DFT results

PdNi3 (C2/m), +2.4% uniaxial strain along [001], other dimensions held by MEAM (force field) → elastic strain energy 5.054 meV per atom, uniaxial stress (tension positive) 5.474 GPa
tetragonal Zn$_{3}$S$_{2}$Te (I$\bar{4}$m2), biaxial ε$_{∥}$ = -3%, (001) plane by Stillinger-Weber (force field) → elastic strain energy 18.14 meV per atom, average in-plane stress (tensile positive) -4.140 GPa
Sc4GaAl2N7 (R3m) by PET-OMat-S+D3(BJ) (machine-learned potential) → heat of formation -1.59 eV atom⁻¹
monoclinic Ni$_{4}$Ti$_{4}$GeSi$_{3}$ (Pm) by MACE-MPA-0 (machine-learned potential) → lowest zone-centre optic mode frequency (negative when imaginary) 109.0 cm^-1
monoclinic SnSiO$_{4}$ (P2$_{1}$), in the GeSiO$_{4}$ lattice by HSE06@PBE → calculated lowest direct bandgap 4.247 eV
Na3As-type Na$_{3}$Sb, biaxial ε$_{∥}$ = -1.2%, (11$\bar{2}$0) plane by PBEsol → length of lattice vector a 5.264 Å, c-axis length 9.317 Å, crystallographic density D$_{x}$ 2.809 g/cm3, ⟨d$_{NN}$⟩ 3.069 Å, smallest first-neighbour distance of sodium 3.038 Å, longest Na–X distance (X = first-shell neighbor) 3.447 Å [experiment: unstrained Na3Sb (Na3As type, P63/mmc): a = 5.366 Å; unstrained Na3Sb (hexagonal, P63/mmc): density = 2.67 g/cm³ (calculated density)]
cubic FeVSb, in the NbFeSb lattice by r2SCAN → largest local spin magnetic moment μ$_{spin}$ 0.000 Bohr magnetons, Poisson's ratio ν$_{H}$ in the Hill approximation 0.212, longitudinal wave speed c$_{L}$ in a polycrystal 4.390 km s⁻¹, transverse sound velocity v$_{t}$ of the polycrystalline aggregate 2.654 km s⁻¹, Debye temperature derived from elastic moduli 337.5 K
rhombohedral InAl$_{3}$O$_{6}$ (R3) by mBJ → hole effective mass m$_{h}$* harmonically averaged over directions 2.396 m_e
monoclinic CrNaO$_{2}$ (C2/m) by PBE → crystallographic density D$_{x}$ 4.274 g/cm3, ⟨d$_{NN}$⟩ 2.110 Å, length of lattice vector a 5.130 Å, lattice constant b 3.016 Å, c-axis length 5.651 Å, β (conventional cell) 108.0 °
hexagonal Mo$_{5}$W$_{3}$N$_{8}$ (P$\bar{6}$m2), biaxial ε$_{∥}$ = -2.25%, (0001) plane by r2SCAN → ε$_{zz}$ (z normal to the (0001) plane) 1.288 %
tetragonal AlInN$_{2}$ (I$\bar{4}$2d), under biaxial strain of +3.6% in the (001) plane, other dimensions fixed by PBEsol → elastic strain energy 34.46 meV per atom, average in-plane stress (tensile positive) 11.39 GPa
tetragonal Pb$_{2}$Ta$_{2}$Ca (P4/nmm) by MACE-MPA-0 (machine-learned potential) → atomic volume 25.0 Å³/atom